DFT results

According to r²SCAN, Ca2PdCu3P4 (space group #115) has an imaginary part of the interband dielectric function at 0.5 eV of 54, an imaginary part of the interband dielectric function at 0.75 eV of 43, an imaginary part of the interband dielectric function at 1 eV of 30, an imaginary part of the interband dielectric function at 1.25 eV of 18, an imaginary part of the interband dielectric function at 1.5 eV of 8.2 and an imaginary part of the interband dielectric function at 2 eV of 5.7.
At the r²SCAN level, Sc2MgSi2 (space group #127) shows an imaginary part of the interband dielectric function at 3 eV of 11 and an imaginary part of the interband dielectric function at 5 eV of 9.1.
According to r²SCAN, LaMg4Ga2 (space group #65) has an imaginary part of the interband dielectric function at 3 eV of 14 and an imaginary part of the interband dielectric function at 5 eV of 4.2.
According to r²SCAN, Ra5HO4 (space group #12) has an imaginary part of the interband dielectric function at 3 eV of 0.14 and an imaginary part of the interband dielectric function at 5 eV of 2.8.